BEEF-vdW predicts that Y-site Zr (next to 12 Si) in hexagonal Y$_2$PtSi$_3$ [P6/mmm, no. 191] (1-in-8 replacement) has a DOS within ~0.4 eV of E$_F$ of 0.336 states/eV per atom.